L12 Ag3In (111) surface, 7.3-Å-thick slab
functional: DFT-PBE
γ_surf: 0.58 J/m2